{"formula": "In-Ga-O in the amorphous phase (In:Ga at. ratio 3:1)", "case": "O atom (bonded to 4 In; 3.31 Å from the defect) at an O vacancy (charge +2; the missing O was bonded to 2 In and 1 Ga; nearest metals Ga at 2.0 Å, In at 2.5 Å, In at 3.0 Å, In at 3.2 Å and Ga at 3.4 Å)", "xc": "LAK on r2SCAN geometries", "remark": "such values missed their lab check; a learned potential made the glass; includes a lasting rearrangement of the glass", "¹⁷O quadrupolar coupling constant C_Q [MHz]": -1.34}